First-principles data

crystal; case; functional; remark; binding energy Eb of the germanium 3d5/2 level with respect to the vacuum level of the surface without adsorbates (calibrated to one measured line) [eV]; binding energy offset of the germanium 3d5/2 photoemission peak from the substrate's own peak [eV]; Ge 3d5/2 XPS shift due to initial-state effects, measured from the substrate's own peak [eV]; final-state contribution to the Ge 3d5/2 core-level shift relative to the substrate peak [eV]
Ge(100)-(2×1) with the dangling bond of every dimer atom saturated by one H; "surface Ge atom (bonded to H and 2 Ge, and to O of the adsorbate; level with the adsorbate-free surface's top heavy atom) beside reacted RuO4 (split into GeHO3Ru (with GeH from the slab, on Ge) and O (on Ge)), adsorbed at an areal density of 0.78/nm²"; r2SCAN ΔSCF on r2SCAN+rVV10 geometries; "its lab check passed, but had no case like this; a 3p hole stands in for the 3d one; other products may be lower"; 34.17; 0.51; 0.09; 0.42